First-principles data

HSE06 predicts that a hafnium–hafnium defect pair (Hf_Al–Hf_Al) in corundum (aluminum oxide) (charge -1, spin 1/2, about Ci symmetry, nucleus: Al with 6 O at 1.74 to 2.05 Å, 3.34 Å from the atom with the most spin, mean of 2 alike) has a ²⁷Al nuclear quadrupole coupling constant (NQCC) of -10.1 MHz, a η_EFG of 0.26, a Voronoi atomic spin population ρ of 0.003 electrons, an integrated s spin density inside the atomic PAW sphere of 0.002 electrons, a spin-up minus spin-down p occupation in the atom's PAW sphere of 0.002 electrons and an atomic d spin population ρd (PAW sphere) of 0.001 electrons.